DFT results

At the GGA-PBEsol level, GaBP2 (R3m) (+0.5% uniaxial strain along [0001]) shows a ΔE vs. the undeformed cell of 0.316 meV per atom and a tension-positive uniaxial stress of 1.322 GPa.
At the PET-MAD-S 1.6 (machine-learned potential) level, rock-salt ScN (Fm-3m) (-0.75% biaxial strain in the (001) plane) shows a ΔE vs. the undeformed cell of 2.025 meV per atom and a half-trace of the in-plane stress tensor (compression negative) of -3.848 GPa.
According to MACE-MPA-0+D3(BJ) (machine-learned potential), trigonal Hg₃MgS₆Zn₂ (P3m1) (under uniaxial strain of -2.25% in the [0001] direction, other dimensions fixed) has a ΔE vs. the undeformed cell of 3.951 meV per atom and a tension-positive uniaxial stress of -2.478 GPa.
At the GGA-PBE level, HfNiGeSi (Pm) (+2.4% biaxial strain in the (001) plane) (remark: doubtful) shows a ΔE vs. the undeformed cell of 7.784 meV per atom.
According to PET-MAD-S 1.6+D3(BJ) (machine-learned potential), tetragonal Ca₄O₅Zn (I4/mmm) (uniaxially strained by +3% along [001]) has a ΔE vs. the undeformed cell of 6.809 meV per atom and a tension-positive uniaxial stress of 5.357 GPa.
At the MACE-MPA-0+D3(BJ) (machine-learned potential) level, trigonal ordered MoS₁.₇₅Se₀.₂₅ (P3m1) (-1.5% (0001) biaxial strain, out-of-plane dimension fixed) shows a ΔE vs. the undeformed cell of 9.536 meV per atom and a half-trace of the in-plane stress tensor (compression negative) of -5.894 GPa.
According to PET-MAD-S 1.6 (machine-learned potential), tetragonal Nb₂O₆PbSr (P4/mmm) (uniaxially strained by +1% along [001]) has a ΔE vs. the undeformed cell of 1.233 meV per atom and a tension-positive uniaxial stress of 2.893 GPa.
According to PET-OMat-S (machine-learned potential), YbCrMnBi2 (P3m1) (+3% biaxial strain in the (0001) plane, other dimensions held) (remark: doubtful: it relaxed to a cell whose proportions differ from the given one's by over 8%) has a ΔE vs. the undeformed cell of 14.55 meV per atom and a half-trace of the in-plane stress tensor (compression negative) of 2.794 GPa.
At the REBO (force field) level, an ultrathin sheet of MoS₂ (uniaxially strained in-plane by +1.6%, normal to a shortest lattice vector, remaining dimensions unchanged) shows a ΔE vs. the undeformed cell of 3.521 meV per atom and a σ_2D (uniaxial, tensile positive) of 2.417 N/m.
At the DFT-LDA level, InBN2 (Cm) (+2% uniaxial strain along [010]) shows a ΔE vs. the undeformed cell of 6.632 meV per atom and a tension-positive uniaxial stress of 9.512 GPa.
According to GGA-PBE, AgCuHgI4 (P222) (+2.4% biaxial strain in the (100) plane) has a ΔE vs. the undeformed cell of 1.872 meV per atom and a half-trace of the in-plane stress tensor (compression negative) of 0.343 GPa.
At the MACE-MPA-0 (machine-learned potential) level, berlinite (AlPO4) (P3121) (-2.4% biaxial strain in the (11-20) plane, other dimensions held) shows a ΔE vs. the undeformed cell of 3.632 meV per atom and a half-trace of the in-plane stress tensor (compression negative) of -1.802 GPa.
According to MACE-MPA-0 (machine-learned potential), an ultrathin sheet of BrINbO (under an in-plane biaxial strain of +1.5%) has a ΔE vs. the undeformed cell of 4.657 meV per atom and a mean normal membrane stress (tension positive) of 1.317 N/m.
At the bond-order (force field) level, Cd3Se2Te (P3m1) (+3% biaxial strain in the (0001) plane) shows a ΔE vs. the undeformed cell of 12.96 meV per atom and a half-trace of the in-plane stress tensor (compression negative) of 2.324 GPa.
At the PET-MAD-S 1.6 (machine-learned potential) level, orthorhombic O₁₀Sb₂TaV (Amm2) ((010) in-plane biaxial strain of +1.5%) shows a ΔE vs. the undeformed cell of 5.342 meV per atom and a half-trace of the in-plane stress tensor (compression negative) of 3.479 GPa.
According to SevenNet-l3i5 (machine-learned potential), tetragonal MoNTi (I4₁md) ((001) in-plane biaxial strain of -0.8%) has a ΔE vs. the undeformed cell of 2.301 meV per atom and a half-trace of the in-plane stress tensor (compression negative) of -3.864 GPa.
According to PET-MAD-S 1.6 (machine-learned potential), a sheet of Bi2Sb2SeTe5 (+3% uniaxial strain along a shortest lattice vector) has a ΔE vs. the undeformed cell of 4.088 meV per atom and a σ_2D (uniaxial, tensile positive) of 1.334 N/m.
At the Stillinger-Weber (force field) level, trigonal Cd₄Hg₂SSe₅ (P3m1) (uniaxially strained by -0.5% along [0001]) shows a ΔE vs. the undeformed cell of 0.162 meV per atom and a tension-positive uniaxial stress of -0.392 GPa.
At the rigid-ion Morse (force field) level, perovskite BaO₃Sn ((111) in-plane biaxial strain of +1%) shows a ΔE vs. the undeformed cell of 2.717 meV per atom and a half-trace of the in-plane stress tensor (compression negative) of 3.054 GPa.
At the CHGNet 0.3.0+D3(BJ) (machine-learned potential) level, monoclinic ordered CsNiCl₁.₅I₁.₅ (Cm) (uniaxially strained by -1% along [001]) (remark: doubtful) shows a ΔE vs. the undeformed cell of 0.251 meV per atom and a tension-positive uniaxial stress of -0.261 GPa.
According to GFN1-xTB (tight binding), orthorhombic ordered Pb₃SnSe₁.₅Te₂.₅ (Amm2) ((001) in-plane biaxial strain of +1%) has a ΔE vs. the undeformed cell of 5.010 meV per atom and a half-trace of the in-plane stress tensor (compression negative) of 2.866 GPa.
At the GGA-PBEsol level, epsilon-Ag3Sn (Pmmn) (+4.5% biaxial strain in the (010) plane, other dimensions held) (remark: doubtful) shows a ΔE vs. the undeformed cell of 43.60 meV per atom.
According to CHGNet 0.3.0 (machine-learned potential), rhombohedral AlFeLa₂O₆ (R-3) ((0001) in-plane biaxial strain of +0.75%) (remark: not the ground state) has a ΔE vs. the undeformed cell of 1.106 meV per atom and a half-trace of the in-plane stress tensor (compression negative) of 1.944 GPa.
At the GGA-PBEsol level, monoclinic ordered Y₃Sc₀.₅Al₀.₅N₄ (P2/m) (under uniaxial strain of +1.5% in the [100] direction, other dimensions fixed) shows a ΔE vs. the undeformed cell of 2.779 meV per atom and a tension-positive uniaxial stress of 4.614 GPa.